{"compound": "BeCdSe2", "space_group": "No. 33", "method": "OFR2", "computed energy gap [eV]": 2.02}